zinc telluride (ZnTe), Li atom occupying a Zn lattice site by DD-RSH-CAM → dNN(Li–Te) at q = -1 2.59 Å, off-center displacement of Li (charge state -1) 0.07 Å